DFT results

Within DFT-r2SCAN, AuAl [P2<sub>1</sub>3, no. 198] is found to have a net magnetic moment of 0.00 μB/atom.